Sr3Th2PuAs6 [C2/m] / r²SCAN+rVV10 / conduction-band density-of-states effective mass: 8.3 m_0 / 300 K effective density of conduction-band states NC: 6e+20 cm^-3 / splitting between the lowest CB and the next like-spin CB: 0.04 eV / effective mass of holes: 0.98 m_0 / mh* (DOS): 1.0 m_0 / hole effective density of states (Nv) at room temperature: 2.6e+19 cm^-3
magnesium arsenate [I-4] / r²SCAN / conduction-band density-of-states effective mass: 0.43 m_0 / 300 K effective density of conduction-band states NC: 7.1e+18 cm^-3 / ΔE to next CB: 1.32 eV / effective mass of holes: 8.1 m_0 / mh* (DOS): 12 m_0 / hole effective density of states (Nv) at room temperature: 1.1e+21 cm^-3
La2ZnVO6 [P21/c] / r²SCAN+U / conduction-band density-of-states effective mass: 11 m_0 / 300 K effective density of conduction-band states NC: 9.7e+20 cm^-3 / splitting between the lowest CB and the next like-spin CB: 0.00 eV / effective mass of holes: 10 m_0 / mh* (DOS): 10 m_0 / hole effective density of states (Nv) at room temperature: 8.5e+20 cm^-3
K2MnP2S7 [P-1] / r²SCAN+rVV10 / conduction-band density-of-states effective mass: 3.8 m_0 / 300 K effective density of conduction-band states NC: 1.9e+20 cm^-3 / splitting between the lowest CB and the next like-spin CB: 0.00 eV / effective mass of holes: 19 m_0 / mh* (DOS): 6.5 m_0 / hole effective density of states (Nv) at room temperature: 4.2e+20 cm^-3